Calculated properties

NiMo in P4/mmm, No. 123 / DFT-PBE / formation energy 0.00 eV/atom